Simulation summary

Crystal & Symmetry & Case & Theory & Remark & Result \\
\hline
bulk HfF4 crystal & C2/c & etch reaction HfF4(s) + 3 Htfac(g) → HfF(tfac)3(g) + 3 HF(g) (tfac = trifluoroacetylacetonate) & r2SCAN+rVV10 & - & overall reaction energy per atom removed 2.25 eV \\
H3O⁺-assisted cleavage of the Sc–N bond by HF in water for the Sc(OH)F(H2O)-NHSc(OH)2(H2O) cluster model of ScN & - & explicit solvation by 3 extra waters, 1 molar etchant in preassociated form, bond from metal to entering group formed first & B3LYP-D4/C-PCM & this method missed its lab check; the metal has fewer neighbors than in many solids, so may react far more easily than its film; the metal may hold too few waters; ωB97M-V's barriers on metals are below measured ones; forms with a further bridge, which can be much lower, were left out & Gibbs energy rise at 25 °C (between the two points that set ωB97M-V's barrier) 54.7 kJ/mol \\
amorphous indium gallium zinc oxide with an atomic ratio of In:Ga:Zn = 1:3:6 & - & Ga atom (bonded to 5 O; 3.73 Å from the defect) at an O vacancy with one H 4.0 Å away (charge -1; as H on metal; the missing O was bonded to 2 Ga and 2 Zn; the metals nearest to the vacant site are Ga at 1.3 Å, Zn at 1.8 Å, Zn at 2.0 Å, Zn at 3.1 Å and Ga at 3.6 Å) & r2SCAN meta-GGA & such values missed their lab check; a learned potential made the glass; metals trap two of the electrons, and in HSE06 such forms are almost never as stable as charge +1; includes a lasting rearrangement of the glass & quadrupole coupling C_Q of ⁷¹Ga 8.3 MHz; field-gradient asymmetry η 0.61 \\
gaseous Ge(dmae)2 & - & name: bis(2-dimethylaminoethoxo)germanium & ωB97X-D3(BJ) & - & Hirshfeld charge on the Ge atom 0.21 e; Hirshfeld charge on each 2-dimethylaminoethoxo ligand -0.11 e \\
clean m-ZrO2(-111) & - & surface O atom (bonded to 3 Zr, and to Zn of the adsorbate; 0.6 Å below the adsorbate-free surface's top heavy atom) beside intact adsorbed ZnEt2, coverage = 0.75/nm2 & r2SCAN on r2SCAN+rVV10 geometries & - & Bader charge of O (ground state) -1.35 e; Bader charge of O (with the core hole, counting its charge) -0.84 e \\
bare monoclinic HfO2(-111) & - & C atom (in C4H12NSi; bonded to 3 H and C; one of 2 alike) of the adsorbed product of the step SiH2(NEt2)2 → SiH2(NEt2)* + NEt2*, coverage 0.76 per nm² & HSE06 ΔSCF on r2SCAN+rVV10 geometries & its lab check passed, but had no case like this; the product may have lower forms & core-level C 1s binding energy (from the vacuum level of the adsorbate-free surface, calibrated to one measured line) 290.24 eV \\
amorphous In-Ga oxide (In:Ga = 2:1) & - & 48 In atoms, defect-free, quenched sample 4 & r2SCAN with semicore states & such values missed their lab check, which had only other elements; a learned potential made the glass & mean size of the quadrupole coupling C_Q of ¹¹⁵In (over all) 230 MHz; mean size of the quadrupole coupling C_Q of ¹¹⁵In (over the 17 bonded to 5 O) 270 MHz; mean size of the quadrupole coupling C_Q of ¹¹⁵In (over the 27 bonded to 6 O) 205 MHz; mean size of the quadrupole coupling C_Q of ¹¹⁵In (over the 4 bonded to 7 O) 232 MHz \\
amorphous indium gallium zinc oxide with an atomic ratio of In:Ga:Zn = 1:1:2 & - & Zn atom (bonded to 5 O at 2.02 to 2.31 Å), quenched, defect-free, sample ID 8 & r2SCAN with semicore states & such values missed their lab check; a learned potential made the glass & quadrupole coupling C_Q of ⁶⁷Zn 23.5 MHz \\
the reaction Ir(EtCp)(CO)2* → Ir(cyclo[C(CHCH3)CHCHCHCH])(CO)2* + H* on Ir(111) precovered with 5.6 NH per nm² & - & 1.61 nm² cell & rev-vdW-DF2 & this method missed its lab check on clean surfaces' barriers; the layer has a lower arrangement that the search missed; the layer rearranges into a higher form than its reference, and a lower one may exist; the search may have missed a lower arrangement of the layer & energy of the transition state relative to the gas-phase reactant -1.91 eV; energy of the transition state less that on the clean surface, both relative to the gas 1.15 eV \\
diamond cubic Si & #227 & indium-iron pair (In_Si–Fe_i), spin-polarized, total moment 4 μB at charge state +1 and 3 μB at charge state 0 & DD-r2SCAN + one-dimensional multiphonon theory with HSE06 coupling & from an extrapolated curve; such values missed their lab check badly, and real capture can be far faster & direct multiphonon capture cross-section at 300 K (hole capture at charge 0) 6e-16 cm² \\
(10-10) 180° domain wall in wurtzite Al0.741Zn0.130Ti0.130N & - & IDB*-type inversion domain wall (zigzag), one random occupation of a 216-site cell & r2SCAN+rVV10 & - & lattice constant a (of a single domain) 3.153 Å; lattice constant c (of a single domain) 5.001 Å \\
F out-diffusion at the Si/Ti-terminated Ti5Si3(0001) surface & - & fluorine overlayer of 4.2 atoms/nm² (2 per cell), most loosely bound atom migrating from its most stable interstitial site in the top 2.15 Å to its most stable adsorption site, others left adsorbed & BEEF-vdW on rescaled rev-vdW-DF2 geometries & not checked against measurements; run without spin, though it may be magnetic; the saddle leads to a state with another adatom moved & overall barrier (without zero-point energy) 0.78 eV \\
Rh(Me-amd)(CO)2 adsorbed on Rh(111) precovered with 10.2 H per nm² & - & 1.57 nm² cell, Me-amd: N,N'-dimethylacetamidinate & optB88-vdW//rev-vdW-DF2 & the same calculation in rev-vdW-DF2 missed its lab check on clean surfaces; a ligand is bound by another atom than usual & adsorption energy (negative if bound) -3.22 eV; change in adsorption energy from the clean surface (positive if weaker) 0.29 eV \\
HCO adsorbed on the Al/Ru-terminated RuAl(110) surface & - & - & rev-vdW-DF2 & - & shortest bond from adsorbate C to surface Ru 2.00 Å; shortest bond from adsorbate C to surface Al 2.55 Å; shortest bond from adsorbate O to surface Al 1.89 Å; shortest bond from adsorbate O to surface Ru 2.28 Å; C-H bond length within the adsorbate 1.10 Å; C-O bond length within the adsorbate 1.37 Å \\
β-Si3N4(0001) surface terminated with 6.0 NH2 and 6.0 NH per nm² & - & band of the N-H stretch of hydrogen-bonded NH2 bonded to Hf and Si (the higher in wavenumber of 2 such; one mode per cell) at the reacting site after the step N-HfCl3* + NH3 → N-HfCl2(NH2)* + HCl (earlier: HfCl4 binds at N-H and loses Cl as HCl), cell area 1.5 nm² & rev-vdW-DF2 & not checked against measurements; the product may have lower forms & infrared intensity (per cell, field normal to the surface) 32 km/mol \\
gas-phase oxidative addition NbHCp2 + SiH2Cl2 → NbH(SiH2Cl)Cp2Cl & - & - & ωB97X-D3(BJ) & - & Hirshfeld charge on the Nb in the first reactant 0.39 e; Si-Cl distance (reacting bond in the second reactant) 2.04 Å; Si-Cl Mayer bond order (reacting bond in the second reactant) 1.18; Hirshfeld charge on the Si in the second reactant 0.35 e \\
O-terminated TiN(111) (a full O layer at the next N sites) with H on 1/3 of the O atoms & - & band of the symmetric Ti-O stretch of O bonded to three Ti (the lower in wavenumber of 2 such; 7 modes per cell), cell area 0.9 nm² & DFT (PBEsol) & an idealized termination & mean length of the stretching bonds 1.970 Å \\
a single Mg adatom at a close-packed step of Cu(100) & - & - & RPBE & the same calculation in r2SCAN+rVV10 missed its lab check on metal adatoms & adsorption energy at the step's foot, from the free atom (negative if bound) -1.760 eV \\
F diffusion along the coincidence interface of Rh(111) with Al-terminated α-Al2O3(0001) & - & matched at 3:1 surface cells, rotated by 30°, Al2O3 strained by -2.2% and -2.2% & DFT (PBEsol) & the same calculation in r2SCAN missed its lab check; an idealized interface; the cell's two interfaces act on each other across the thin layer & energy of the substitutional F above the most stable state of F there 0.70 eV; energy of the pair of substitutional F and a vacancy on Rh sites above the most stable state of F there 0.00 eV \\
the gas-phase dissociative ionization e⁻ + Hf(NiPr2)(OMe)3 → Hf(OMe)3⁺ + NiPr2 + 2 e⁻ & - & - & B2GP-PLYP-D3(BJ)//ωB97X-D3(BJ) & not checked against measurements & thermochemical threshold energy at 0 K 9.98 eV \\
interstitially incorporated Rh in amorphous La2O3 & - & ground-state site in each structural model, averaged over models & HSE06 on r2SCAN geometries & not checked against measurements; a learned potential made the glass & transition level above valence band (+3/+2) 1.33 eV; transition level above valence band (+2/+1) 1.96 eV; transition level above valence band (+1/-1) 3.08 eV \\
gaseous Hf(MeCp)(NMe2)3 & - & name: tris(dimethylamido)(methylcyclopentadienyl)hafnium & binary-encounter-Bethe (BEB) theory on G0W0 levels//ωB97X-D3(BJ) & not checked against measurements & electron-impact ionization rate coefficient (Maxwellian electrons, kT = 2 eV) 2.3e-15 m³/s; electron-impact ionization rate coefficient (Maxwellian electrons, kT = 3 eV) 1.4e-14 m³/s; electron-impact ionization rate coefficient (Maxwellian electrons, kT = 5 eV) 7.5e-14 m³/s; electron-impact ionization rate coefficient (Maxwellian electrons, kT = 10 eV) 3.5e-13 m³/s \\
gaseous Al(SH)2 & - & name: bis(sulfanyl)aluminium & G0W0@ωB97X-D3(BJ)//ωB97X-D3(BJ) & not checked against measurements & binding energy of occupied level 7 (counted from the highest, with levels of like energy grouped) 13.1 eV; binding energy of occupied level 8 (counted from the highest, with levels of like energy grouped) 13.9 eV; binding energy of occupied level 9 (counted from the highest, with levels of like energy grouped) 15.0 eV; binding energy of occupied level 10 (counted from the highest, with levels of like energy grouped) 22.3 eV; binding energy of occupied level 11 (counted from the highest, with levels of like energy grouped) 22.6 eV \\
Si–Si bond scission in SiH(OH)2-SiH3 (Si cluster model) by aqueous F⁻ in the presence of NH4⁺ & - & associative mechanism, 3 additional explicit waters, preformed etchant complex at 1 mol/L & LC-ωPBE-D3(BJ)/SMD//B3LYP-D4 & this method missed its lab check; in ωB97M-V/SMD it lies below a neighboring minimum, so is no barrier from that side & Gibbs energy of the third transition state relative to the separated reactants (H transfer, 25 °C) 44.9 kJ/mol \\
elementary step *Si3H8 → *SiH3SiHSiH3 + *H on tetragonal-phase MoSi2(110) with mixed Mo/Si termination & - & - & optB88-vdW//rev-vdW-DF2 & the same calculation in rev-vdW-DF2 missed its lab check; an adsorbate has partly split; it probably has a faster way to split & activation barrier from the adsorbed reactant 0.26 eV \\
an O vacancy holding one H in amorphous In-Sc oxide (In:Sc = 5:1) & - & charge -1, with H bonded to In at 1.91 Å, In at 2.00 Å, and 2.56 Å from the nearest O & r2SCAN meta-GGA & a learned potential made the glass; this method's wavenumbers just missed their lab check & highest harmonic wavenumber of H 1328 cm-1; Bader charge of H -0.50 e \\
C on O's site near the interface of amorphous SiO2 on amorphous InGaZnO4 & - & 4.0 Å into the amorphous InGaZnO4 from interface 1 & HISS & one site in one model; shallow levels aren't counted; includes a wider rearrangement of the stack & stable charge with the Fermi level at the VBM of amorphous InGaZnO4 6 e; stable charge with the Fermi level at the CBM of amorphous InGaZnO4 4 e \\
a shorted capacitor of tetragonal (P4mm) BaTiO3 (001) between TiC(001) electrodes & - & 17 cation planes thick, ending in TiO2, rock-salt TiC strained to fit the film, abrupt single-domain model & PBEsol in Quantum ESPRESSO on r2SCAN+rVV10 geometries & the same calculation in HSE06 missed its lab check; the electrode is strained by up to 8.2%; carriers spilled into the film in r2SCAN+rVV10, so barriers and fields reflect a pinned band edge, not the interface & electron barrier (interface that the polarization points away from) 0.57 eV; electron barrier (interface that the polarization points toward) -0.19 eV; hole barrier (interface that the polarization points away from) 1.24 eV; hole barrier (interface that the polarization points toward) 2.00 eV \\
reaction SiF3(N(CH3)(SiH3)) + H2O → SiH3(NHCH3) + SiF3(OH) in aqueous solution & - & solutes in molecular (undissociated) form, 1 M in pure water, implicit solvation only & r2SCAN-D4/SMD//B3LYP-D4 & checked against only a few measurements & Gibbs energy of reaction at 25 °C -38.9 kJ/mol \\
wurtzite BeO & #186 & fluorine dopant on an oxygen site (FO), spin-polarized, total moment 0 μB at charge state +1 and 1 μB at charge state 0 & HSE06 hybrid DFT & one charge is never the lowest (negative U); such values missed their lab check & relaxation energy (charge +1, from the geometry of charge 0) 2.66 eV; Huang Rhys factor (charge +1, from the geometry of charge 0) 45; effective phonon energy (charge +1, along the +1/0 configuration coordinate) 54 meV; effective phonon energy (charge 0, along the +1/0 configuration coordinate) 53 meV; emission width at 0 K (hole capture at charge 0) 0.94 eV \\
amorphous In-Ga-Zn oxide (In:Ga:Zn = 5:1:3) & - & H atom (neighbours In at 1.77 Å (which has 4 O), In at 2.00 Å (5 O); nearest O at 2.24 and 2.40 Å) at interstitial H (charge -1; as H on metal; nearest metals In at 1.8 Å, In at 2.0 Å, Zn at 2.5 Å, Zn at 2.7 Å and In at 2.9 Å) & HSE06 on r2SCAN geometries & such values missed their lab check, which had only other elements; a learned potential made the glass; usually not the lowest form at this charge & quadrupole coupling C_Q of ²H 0.057 MHz; field-gradient asymmetry η 0.34 \\
cubic nickel silicide (NiSi2) & #225 & H trapped at a vacancy of Ni, nearest neighbors of H: 2 Si & PBEsol on rescaled r2SCAN geometries & not checked against measurements & binding energy of interstitial H to the vacancy (positive if they attract, without zero-point energy) 0.50 eV; binding energy of interstitial H to the vacancy (positive if they attract, with zero-point energy from r2SCAN) 0.47 eV \\